At the optB88-vdW//rev-vdW-DF2 level, the reaction MoO2I2* → MoOI2* + O* on Si-terminated Mo3Si(110) (remark: the same calculation in rev-vdW-DF2 missed its lab check; it probably has a faster way to split) shows an activation barrier from the adsorbed reactant of 0.72 eV and an energy of the transition state relative to the gas-phase reactant of -3.14 eV.
At the PBEsol on r2SCAN geometries level, one extra Ru atom in amorphous SiC:H containing 42% H (Fermi level at mid-gap) (remark: not checked against measurements; the glass is a bond-switching model) shows a most stable charge state of 0.00 e.
According to transition-state theory with Eckart tunneling on ωB97M-V//ωB97X-D3(BJ), the gas-phase reaction C6H5NH2 + Si(OH)(OSiH3)3 → H2O + Si(OSiH3)3(NHC6H5) (second reactant: a molecular model of a lone silanol; surface modeled: silica) (remark: not checked against measurements) has a log10 of the reaction probability per collision (100 °C, high-pressure limit) of -23.8, a log10 of the reaction probability per collision (200 °C, high-pressure limit) of -20.6, a log10 of the reaction probability per collision (300 °C, high-pressure limit) of -18.5 and a log10 of the reaction probability per collision (400 °C, high-pressure limit) of -17.0.
At the ωB97M-V//PBE0-D3(BJ) level, the gas-phase reaction ZnCl2 + NH3 → ZnCl(NH2) + HCl (remark: not checked against measurements) shows a reaction enthalpy at 298 K of 102.5 kJ/mol, a Gibbs energy of reaction at 298 K and 1 bar of 98 kJ/mol, a Gibbs energy of reaction at 500 K and 1 bar of 94 kJ/mol and a Gibbs energy of reaction at 700 K and 1 bar of 90 kJ/mol.
At the DD-r2SCAN level, substitutional palladium on the hafnium site in monoclinic hafnia (space group P21/c, No. 14) (net spin 2 μB at charge +2 and 1 μB at charge +1) (remark: such values missed their lab check) shows a relaxation energy (charge +2, from the geometry of charge +1) of 1.02 eV, a Huang Rhys factor (charge +2, from the geometry of charge +1) of 34, an effective phonon energy (charge +2, along the +2/+1 configuration coordinate) of 24 meV, a relaxation energy (charge +1, from the geometry of charge +2) of 1.01 eV, a Huang Rhys factor (charge +1, from the geometry of charge +2) of 32 and an effective phonon energy (charge +1, along the +2/+1 configuration coordinate) of 25 meV.
At the PBEsol ΔSCF on r2SCAN+rVV10 geometries level, an F atom (bonded to Al of the surface; F-surface Al 1.64 Å) of reacted MoF6 (split into F4Mo (on Al and O) and 2 × F (on Al)) on clean α-Al2O3(0001) (coverage 0.73 per nm²) (remark: its lab check passed, but had no case like this; other products may be lower) shows a core-level F 1s binding energy (from the vacuum level of the adsorbate-free surface, calibrated to one measured line) of 689.46 eV.
At the DFT (r2SCAN) level, amorphous indium gallium oxide (In:Ga = 1:1 in atomic ratio) with interstitial oxygen (charge 0, as a peroxide ion, with O bonded to In at 2.19 Å, In at 2.24 Å, Ga at 2.33 Å, and O bonded to Ga at 1.87 Å, In at 2.36 Å) (remark: a learned potential made the glass) shows a O-O bond length of 1.504 Å, a highest harmonic wavenumber of the defect's atoms, with the host held of 859 cm-1 and a mean Bader charge of that O of -0.71 e.
At the r2SCAN+rVV10 level, ClF3 adsorbed on Ge(100)-(2×1), with one Cl on each dimer atom (coverage 0.78 per nm², intact) (remark: at best metastable, as a reacted form is lower in r2SCAN+rVV10) shows a net Bader charge on the adsorbate of -0.17 e and a vacuum level shift on adsorption of -0.03 eV.
At the B2GP-PLYP-D3(BJ)//ωB97X-D3(BJ) level, the gas-phase dissociative ionization e⁻ + V(OiPr)2 → V(OiPr) + OiPr⁺ (rearranged) + 2 e⁻ (remark: not checked against measurements) shows a thermochemical threshold energy at 0 K of 10.62 eV.
At the transition-state theory on rev-vdW-DF2//r2SCAN+rVV10 level, the reaction SiH3CH3(g) → SiH2CH3* + H* (dissociative adsorption) at the two atoms of one dimer (bare Si and bare Si) on clean Si(001)-(2×1) with one top-layer P neighbour that is not bonded to the reaction site, at the nearest like site (2.36 nm² cell) (remark: r2SCAN+rVV10 missed its lab check on barriers) shows a log10 of the rate of crossing the barrier in s⁻¹ (from the gas at 1 Torr, per free site, 400 °C) of 2.4, a log10 of the rate of crossing the barrier in s⁻¹ (from the gas at 1 Torr, per free site, 600 °C) of 2.3, a log10 of the rate of crossing the barrier in s⁻¹ (from the gas at 1 Torr, per free site, 800 °C) of 2.3, a log10 of the rate of crossing the barrier in s⁻¹ (from the gas at 1 Torr, per free site, 1000 °C) of 2.3, a log10 of the rate constant of crossing the barrier in s⁻¹ (from the adsorbed state, 400 °C) of 9.2 and a log10 of the rate constant of crossing the barrier in s⁻¹ (from the adsorbed state, 600 °C) of 9.9.
According to harmonic transition-state theory on r2SCAN+rVV10//rev-vdW-DF2, the reaction Ti(CH3)Cl* → TiCl* + CH3* on Si-terminated C54-TiSi2(111) (remark: the same calculation in rev-vdW-DF2 missed its lab check on barriers) has a log10 of the forward rate constant in s⁻¹ (200 °C) of 11.6, a log10 of the forward rate constant in s⁻¹ (300 °C) of 11.8, a log10 of the forward rate constant in s⁻¹ (400 °C) of 12.0 and a log10 of the backward rate constant in s⁻¹ (300 °C, per site at unit coverages) of 8.1.
At the ωB97X-D3(BJ) level, gaseous tBu-dad (name: 1,4-di-tert-butyl-1,4-diazabutadiene) shows a C-H bond length of 1.102 Å, a shortest C-C bond length of 1.484 Å, a longest C-C bond length of 1.535 Å, a shortest C-N bond length of 1.264 Å and a longest C-N bond length of 1.472 Å.